Compound, Case, Theory, Remark, Result
pristine wurtzite ZnO(10-10), "Si atom (in C3H9Si; bonded to 3 C, and to O of the surface) of reacted SiMe3Cl (split into C3H9Si (on O) and Cl (on Zn)), surface concentration Γ = 0.75 nm⁻²", HSE06 ΔSCF on r2SCAN+rVV10 geometries, not checked against measurements; other products may be lower, core-level shift (CLS) of Si 2p3/2 relative to the Si atom with 3 C and one Cl as nearest neighbors in the free Me3SiCl molecule -0.78 eV
gaseous NbCl5(NHMe2)⁻, "doublet, anion of: pentachloro(dimethylamine)niobium", ωB97X-D3(BJ), -, Nb Hirshfeld charge 0.56 e; least positive chlorine partial atomic charge (Hirshfeld) -0.36 e; most positive Hirshfeld charge on a single Cl atom -0.28 e; Hirshfeld charge of the dimethylamine ligand 0.04 e; Hirshfeld spin population ρ_spin(Nb) 0.80; lowest Hirshfeld spin population (Nα − Nβ) on one Cl atom 0.00
a-In-Ga-O (cation ratio In:Ga = 1:1), "O atom (bonded to 2 Ga; to 3 Ga without the defect; 2.64 Å from the defect) at an O vacancy holding one H (charge -1; as H on metal; the missing O was bonded to 2 In and 2 Ga; nearest metals Ga at 2.3 Å, In at 2.3 Å, Ga at 2.5 Å, In at 2.7 Å and Ga at 2.8 Å)", HSE06 on r2SCAN geometries, "such values missed their lab check; a learned potential made the glass; it may ionize in a larger cell; metals trap two of the electrons, and in HSE06 such forms are almost never as stable as charge +1", ¹⁷O quadrupolar coupling constant C_Q 6.08 MHz
"freestanding HfO2 membrane with (001) faces and 6 cation layers, derived from the tetragonal P42/nmc polymorph", "1 oxygen per 25 Å² of each face exchanged for 2 chlorine apiece, indices for lattice parameters 3.6, 3.6 and 5.2 Å", one-shot HSE06 on r2SCAN+rVV10 orbitals and geometries, not checked against measurements; it may have no barrier to the lower form; only metastable; the k-mesh can miss a band edge, average bulk-based EA of the two surfaces 3.62 eV